Calculated properties

Cs3Na2SnP3 [Cmce] was studied in r2SCAN+rVV10, where its volume equals 31.0 Å³ per atom.
Within r2SCAN+rVV10, HfTaGa6 [P4/mmm] is found to have a volume of 16.0 Å³ per atom.
Within r2SCAN, AgGeF5 [C2/c] is found to have a volume of 14.9 Å³ per atom.
Within r2SCAN, PdCu47Ge6 [P1] is found to have a volume of 11.9 Å³ per atom.